CHGNet 0.3.0 (machine-learned potential) gives α-germanium monotelluride (space group No. 160) a lowest zone-centre optic mode frequency (negative when imaginary) of 44.88 cm^-1.
DFT (PBEsol) predicts that YNbO4 (yttrium orthoniobate) (space group No. 65) has a lowest zone-centre optic mode frequency (negative when imaginary) of -179.6 cm^-1.